DFT results

sinoite (Si2N2O), Cu_{Si}, net spin 1 μB at charge -2 and 0 μB at charge -3 / DD-r2SCAN (remark: such values missed their lab check) / emission width at 0 K (hole capture at charge -3) 0.56 eV
zinc-blende SiGe, C_{Si}–Va_{Ge} complex, an ordered alloy, net spin 1 μB at charge -1 and 0 μB at charge -2 / HISS (remark: the same atoms are lower as another defect; such values missed their lab check) / emission width at 0 K (hole capture at charge -2) 0.16 eV
β-Ga2O3 (C2/m), Ti on Ga's site next to a vacancy of O, on the Ga site with 6 O neighbours at a mean 2.00 Å and the O site with 4 Ga neighbours at a mean 2.01 Å, net spin 0 μB at charge +3 and 1 μB at charge +2 / DD-r2SCAN (remark: one charge is never the lowest (negative U); the pair isn't bound at some charges; such values missed their lab check) / emission width at 0 K (electron capture at charge +3) 0.62 eV
bixbyite Y2O3, Ge_{Y}, on the Y site with 6 O neighbours at a mean 2.28 Å, net spin 1 μB at charge -2 and 0 μB at charge -3 / HISS (remark: the host also self-traps holes; such values missed their lab check) / emission width at 0 K (hole capture at charge -3) 0.50 eV
zinc-blende AlAs (F-43m), Ti on Al's site, net spin 0 μB at charge +1 and 1 μB at charge 0 / HSE06 (remark: such values missed their lab check) / emission width at 0 K (electron capture at charge +1) 0.17 eV / emission width at 0 K (hole capture at charge 0) 0.17 eV
β-Si3N4, Ge_{Si}–H_{i} complex, net spin 1 μB at charge -2 and 0 μB at charge -3, in a metastable form at charge -3 / HSE06 (remark: it has rearranged away from the named sites; one charge is never the lowest (negative U); the pair isn't bound at some charges; such values missed their lab check) / emission width at 0 K (hole capture at charge -3) 0.60 eV
C (Fd-3m), W_{C}, net spin 1 μB at charge +1 and 2 μB at charge 0 / r²SCAN (remark: such values missed their lab check) / emission width at 0 K (electron capture at charge +1) 0.19 eV / emission width at 0 K (hole capture at charge 0) 0.15 eV
CuAu-I ordered InGaAs2 (P-4m2), Au on Ga's site, net spin 0 μB at charge 0 and 1 μB at charge -1 / DD-r2SCAN (remark: the spin is unsure; such values missed their lab check) / emission width at 0 K (electron capture at charge 0) 0.08 eV / emission width at 0 K (hole capture at charge -1) 0.08 eV
monoclinic ZrO2, As_{Zr}, net spin 1 μB at charge -2 and 0 μB at charge -3 / HSE06 (remark: one charge is never the lowest (negative U); the same atoms are lower as another defect; the host also self-traps holes; such values missed their lab check) / emission width at 0 K (hole capture at charge -3) 0.50 eV
4H-SiC, silicon-site vanadium neighboring a vacant carbon site, on the hexagonal site of C and the hexagonal site of Si, net spin 0 μB at charge -1 and 1 μB at charge -2, in a metastable form at charge -2 / r²SCAN (remark: such values missed their lab check) / emission width at 0 K (hole capture at charge -2) 0.35 eV
Si, S_{Si}–Se_{Si} complex, net spin 0 μB at charge +2 and 1 μB at charge +1 / HSE06 (remark: such values missed their lab check) / emission width at 0 K (electron capture at charge +2) 0.05 eV / emission width at 0 K (hole capture at charge +1) 0.06 eV
sapphire (Al2O3), Ni_{Al}, net spin 2 μB at charge -1 and 1 μB at charge -2 / DD-r2SCAN (remark: such values missed their lab check) / emission width at 0 K (hole capture at charge -2) 0.70 eV
aluminum nitride AlN, Mg_{Al}–Va_{Al} complex, net spin 3 μB at charge -1 and 2 μB at charge -2 / HSE06 (remark: the spin is unsure; the pair isn't bound at some charges; such values missed their lab check) / emission width at 0 K (electron capture at charge -1) 0.49 eV / emission width at 0 K (hole capture at charge -2) 0.50 eV
alpha-quartz SiO2 (P3_221), Al_{Si}–Va_{O} complex, net spin 1 μB at charge 0 and 0 μB at charge -1 / HISS (remark: one charge is never the lowest (negative U); such values missed their lab check) / emission width at 0 K (electron capture at charge 0) 0.81 eV / emission width at 0 K (hole capture at charge -1) 0.75 eV
hafnium zirconium oxide HfZrO4 (Pc), Va_{O}–H_{i} complex, on the O site with 1 Hf + 2 Zr neighbours at a mean 2.11 Å, net spin 1 μB at charge -2 and 0 μB at charge -3 / DD-r2SCAN (remark: the host also self-traps holes; such values missed their lab check) / emission width at 0 K (hole capture at charge -3) 0.46 eV
indium phosphide InP, Ru_{In}, net spin 0 μB at charge +1 and 1 μB at charge 0 / r²SCAN (remark: such values missed their lab check) / emission width at 0 K (electron capture at charge +1) 0.13 eV / emission width at 0 K (hole capture at charge 0) 0.13 eV